DFT results

When a single Sn adatom on monolayer 1T-PtSe2 is calculated with r2SCAN+rVV10 (remark: may depend on the cell and k-mesh), the distance to the closest Se atom at the energetically most favorable site is 2.76 Å, the vertical distance above the outermost atom of the clean surface, at the minimum-energy site is 1.80 Å, the Bader charge at the most stable site is 0.78 e and the adatom local spin magnetic moment, magnitude, by Hirshfeld analysis at the energetically most favourable site is 0.11 μB.
When the Mg monomer on monolayer MoSe2 is calculated with r2SCAN+rVV10, the distance to the closest Se atom at the energetically most favorable site is 2.87 Å, the vertical distance above the outermost atom of the clean surface, at the minimum-energy site is 2.16 Å, the Bader charge at the most stable site is 0.73 e and the adatom local spin magnetic moment, magnitude, by Hirshfeld analysis at the energetically most favourable site is 0.00 μB.